Formula & Functional & d_min(C–Ir), adsorbate C to surface Ir [Å] & d_max(C-C) within the adsorbate [Å] \\
\hline
CHCC(C)CHCHC_ads on iridium (211) & rev-vdW-DF2 & 2.01 & 1.45 \\